Calculated properties

According to DFT (PBEsol), Pt substituting for Nb in Nb2AlC MAX phase (P63/mmc) (1 in 16) has a substitutional energy of 2.09 eV.
According to PET-MAD-S 1.6 (machine-learned potential), the point defect Li_{Cu} (next to 2 Cu and 10 Pd) in orthorhombic Cu3Pd5 (Cmmm) (on 1 of 12 sublattice sites) has a substitutional energy of -0.85 eV.